DFT results

rupture of the Si–N linkage of Si(NH₂)₂(OH)–NHSiH₃ (a molecular model of silicon nitride) by H₃PO₄ and H₃O⁺ acting together in water, with 3 extra water molecules treated explicitly, 1 mol L⁻¹ preassembled etchant, via an associative pathway
functional: LC-ωPBE-D3(BJ)/SMD//B3LYP-D4
remark: this method missed its lab check; no saddle was found, so a constrained structure stands in for it
G_rel of the 4th TS (Si–N bond-breaking step, 25 °C, separated reactants as reference): -50.8 kJ/mol